First-principles data

Within HSE06, V_O near the orthorhombic HfO2(100)/amorphous SiO2 interface (5.8 Å into the orthorhombic HfO2 from interface 1, total charge 0, reaction: among the atoms of the O vacancy + H2, a step that breaks Hf-H and forms Hf-H and Hf-H) (remark: one path at one site in one model; the start was held apart, and is no minimum; not checked against measurements) is found to have an E_IS relative to neutral site + H2(g) of -0.37 eV. O vacancy close to the GaN(1-100)/SiO2 interface (0.7 Å into the amorphous SiO2 from interface 1, total charge 0, reaction: the O vacancy + H2 → 2 H on its cations) was studied in r²SCAN+rVV10 (remark: one path at one site in one model; an end point may not be fully relaxed; not checked against measurements), where its E_IS relative to neutral site + H2(g) equals 0.17 eV.